DFT results

When BeNaSb (P63/mmc) is calculated with HSE06 hybrid DFT, the theoretical minimum direct band gap is 2.13 eV.